Calculated properties

r2SCAN+rVV10 run on clean (110) surface of GaP, reaction GaCl(g) → GaCl* (adsorption of a growth species), cell area 1.25 nm² (remark: charges from the smooth valence density) finished: Bader charge of the adsorbed Ga atom = 0.61 e, Bader charge of the adsorbed Cl atom = -0.62 e